First-principles data

compound & case & method & remark & ΔE of ligand uptake [eV] \\
\hline
GaF3(01-12) at its fivefold site & reaction GaI* + F* + HI(g) → GaI2* + HF(g) at a top Ga atom (originally bonded to 5 F), 2.01 nm² cell & ωB97M-V//r2SCAN+rVV10 & not checked against measurements; a state may be metastable & 0.12 \\